DFT results

1. monoclinic ordered Sn0.25Si0.75Se2 (C2, no. 5): r²SCAN bulk modulus 21 GPa
2. Mg3 Pt7, (100)-oriented slab, thickness ≈ 14 Å, indexed as {110} in the underlying cubic cell, In substituted for the outermost Mg: HSE density of states within about 0.2 eV of the Fermi level 0.406 states/eV per atom
3. monoclinic ordered In0.4Al0.6As(010) surface (Cm, no. 8), 8.3 Å thick film: HSE electron affinity 3.85 eV
4. orthorhombic Mo2 S8 V1 Zr1 (Pmm2, no. 25), Te_S defect (next to 2 Mo and 1 V), 1 out of 16: optB88-vdW (remark: doubtful: it includes the strain energy of another functional's geometry) substitution energy 1.15 eV
5. orthorhombic Mo6 Nb5 Ti1 (Immm, no. 71): HSE (remark: doubtful: it includes the strain energy of another functional's geometry) energy of formation -0.11 eV/atom
6. hexagonal Sn1 Te1(11-20) surface (P63/mmc, no. 194), 10.8 Å thick film: r²SCAN work function 4.23 eV; vs experiment: Sn1 Te1 (cubic, Fm-3m): work function 5.4 eV (298 K)
7. monoclinic Ge6 Pb1 Si4 Sn1 (C2, no. 5): GGA-PBEsol energy of formation 0.10 eV/atom
8. monoclinic Co1 Mg4(001) surface (C2/c, no. 15), 15.6 Å thick film: rMS-RPBEl (remark: doubtful) work function 3.22 eV
9. zircon-type ScVO4 (I41/amd, no. 141), W_V defect, 1 out of 6: PET-MAD-S 1.6 (machine-learned potential) substitution energy 1.46 eV
10. HoAsO4 (I41/amd), (110) surface, 5.0 Å film: GGA-PBEsol surface energy 0.71 J/m2
11. Mn4Rh3AuSb4 (P-43m): LAK energy of formation -0.42 eV/atom
12. Ga5N2P2Sb (R3m), (11-20) surface, 7.3 Å film: GGA-PBEsol surface energy 0.34 J/m2
13. MgTi2Pt2 (P4/mbm): r²SCAN energy of formation -0.84 eV/atom
14. tetragonal Ag1 Al4 Ga3 Sr2 (P-4m2, no. 115), Li_Ag defect, 1 out of 4: r²SCAN (remark: doubtful) density of states within about 0.4 eV of the Fermi level 0.247 states/eV per atom
15. orthorhombic O4 Sn1 Zn2 (Cmmm, no. 65), P_O defect (3-fold site), 1 out of 16: r²SCAN substitution energy 4.85 eV
16. beta-Mn-type Mo3Al2C: r²SCAN+SOC density of states within about 0.4 eV of the Fermi level 0.628 states/eV per atom
17. alpha-EuB3O6, V_O^0 defect (site 2 of 3), simulation box of 40 atoms: HSE density of states within about 0.4 eV of the Fermi level 0.126 states/eV per atom, spin polarisation near the Fermi level 100 %, net spin moment of the cell 26 μB, largest spin moment on one atom 6.525 μB
18. wolframite-type InVO4 (P2/c, no. 13), Al_In defect, 1 out of 4: SOGGA11 calculated widest gap near the Fermi level 1.818 eV, calculated gap between filled and empty levels 1.818 eV
19. monoclinic Ga1 K1 Se2(001) surface (C2/c, no. 15), 21.4 Å thick film: LDA electron affinity 3.24 eV
20. tetragonal Nb1 Si8 W3 (P4/mmm, no. 123), Sb_Si defect (site 4 of 4), 1 out of 32: HISS density of states within about 0.4 eV of the Fermi level 0.141 states/eV per atom
21. trigonal Mo3 N6 Ti1 Zr2 (P312, no. 149), V_Mo^0 defect (site 2 of 3), simulation box of 36 atoms: mBEEF density of states within about 0.4 eV of the Fermi level 0.354 states/eV per atom
22. akimotoite (MgSiO3) (R-3, no. 148), Pd_Si defect, 1 out of 14: MACE-MPA-0 (machine-learned potential) substitution energy 7.13 eV
23. rhombohedral Al3 Co1 Cu1 (R3m, no. 160), V_Co^0 defect, simulation box of 35 atoms: r²SCAN density of states within about 0.4 eV of the Fermi level 0.444 states/eV per atom, spin polarisation near the Fermi level -24.09 %, net spin moment of the cell 10.28 μB, largest spin moment on one atom 1.711 μB
24. orthorhombic In4 Lu1 Ni2 Y1 (Amm2, no. 38): GGA-PBEsol volume 19.7 Å³/atom